DFT results

Calculations on F diffusion along the coherent interface of Ir(111) with Ru(0001) (matched at 1:1 surface cells, rotated by 0°, Ru strained by 0.5% and 0.5%) with DFT-PBEsol (remark: the same calculation in r2SCAN missed its lab check; an idealized interface) yield an E(substitutional F) − E(most stable F state there) of 0.00 eV, an E(F_Ir + V_Ir pair) − E(most stable F state there) of 0.84 eV and a relative stability of the F interstitial (energy above the lowest-energy F state there) of 2.01 eV.